[DFT-HSE06] Ca₂Pd₂Bi, (100) film, about 8 Å thick (on the ordered crystal's own axes) (remark: doubtful): average DOS within approximately ±0.2 eV of the Fermi level = 0.283 states/eV per atom
[v2-sregTM] (110) TaVRuAl surface (space group #216), 6.6 Å film: average DOS within approximately ±0.2 eV of the Fermi level = 0.821 states/eV per atom, spin polarisation near the Fermi level = 29.12 %, maximum site-projected spin moment = 1.976 μB
[DFT-PBEsol] (001) Au₂GeBi₂ surface (space group #2), 9.0 Å film: average DOS within approximately ±0.2 eV of the Fermi level = 0.450 states/eV per atom
[vdW-DF-C09] ScGeO (space group #129): average DOS within approximately ±0.2 eV of the Fermi level = 0.194 states/eV per atom